## SrSnSiS<sub>4</sub> (P2<sub>1</sub>/m, no. 11)
r2SCAN shifted to the HSE06 gap results
zero-frequency electronic refractive index: 2.46
ε<sub>inf</sub>: 6.04
refractive index at 589 nm: 2.62
Δn(λ → ∞): 0.099
optical birefringence at 589 nm: 0.120
Abbe coefficient: 12

## Sr2CoScO5 (P21)
r2SCAN+U shifted to the HSE06 gap results
zero-frequency electronic refractive index: 2.00
ε<sub>inf</sub>: 4.01
refractive index at 589 nm: 2.07
Δn(λ → ∞): 0.032
optical birefringence at 589 nm: 0.040
Abbe coefficient: 18